First-principles data

Task: estimate the PBEsol result for β-MgPd3 (Pm-3m).
Answer: density of states within about 0.2 eV of the Fermi energy 0.958 states/eV per atom, mean Fermi speed 3.287 10⁵ m/s, polarization-averaged intraband plasma energy 6.004 eV and (ρλ)_avg over directions 7.598 10⁻¹⁶ Ω m²

Task: estimate the r2SCAN result for B2 MgTl (Pm-3m).
Answer: density of states within about 0.2 eV of the Fermi energy 0.342 states/eV per atom and mean Fermi speed 14.52 10⁵ m/s

Q: What does r2SCAN give for NbRuSi (F-43m) (on the lattice of VRuSi)?
A: The density of states within about 0.2 eV of the Fermi energy is 1.019 states/eV per atom, the mean Fermi speed is 3.699 10⁵ m/s, the polarization-averaged intraband plasma energy is 5.345 eV and the (ρλ)_avg over directions is 7.118 10⁻¹⁶ Ω m².

Q: What does RPBE give for B1 YSb?
A: The density of states within about 0.2 eV of the Fermi energy is 0.140 states/eV per atom.